Simulation summary

- the reaction Al(N(CH3)2)2* + IrF6* → Al(N(CH3)2)2F* + IrF5* on Al/Ir-terminated IrAl(110): rev-vdW-DF2 (remark: this method puts whole depositions too far uphill; the surface itself rearranges) reaction energy for separately adsorbed reactants and products -2.92 eV